When Al on Zr's site next to F on O's site in monoclinic ZrO2 (space group P21/c) (charge +1, spin 1/2, on the O site with 3 Zr at a mean 2.09 Å, about C1 symmetry, nucleus: Zr with 7 O at 2.03 to 2.32 Å, 2.13 Å from the atom with the most spin) is calculated with DD-PBE0 on HSE06 geometries (remark: a lower, rearranged state exists; the isotropic part lacks core polarization), the axial ⁹¹Zr hyperfine coupling b (A∥ = a + 2b) is 0.55 MHz. When the Si-La pair (Si(Hf)–La(Hf)) in ordered Hf₀.₅Zr₀.₅O₂ (space group Pc) (polar orthorhombic phase, Hf and Zr in alternate (001) planes, charge 0, spin 1/2, about C1 symmetry, nucleus: Zr with 7 O at 2.06 to 2.33 Å, 2.17 Å from the atom with the most spin) is calculated with HSE (remark: a lower, rearranged state exists; the isotropic part lacks core polarization), the axial ⁹¹Zr hyperfine coupling b (A∥ = a + 2b) is -2.82 MHz.